{"formula": "V_O defect in the interface region of a-HfO2 on a-InGa3Zn2O8", "case": "2.5 Å into the amorphous InGa3Zn2O8 from interface 1", "xc": "TASK", "remark": "one site in one model; a metastable level in HSE06; the same calculation in HSE06 missed its lab check", "defect level (+1/0) above EV of a-InGa3Zn2O8 [eV]": 1.69}
{"formula": "Ga-site Sn with added H close to the a-Al2O3/a-InGa3Zn2O8 interface", "case": "6.3 Å into the amorphous InGa3Zn2O8 from interface 1", "xc": "HISS", "remark": "one site in one model; one charge is only metastable; includes a wider rearrangement of the stack; its depth differs with its charge; the same calculation in HSE06 missed its lab check", "defect level (+2/+1) above EV of a-InGa3Zn2O8 [eV]": 5.18}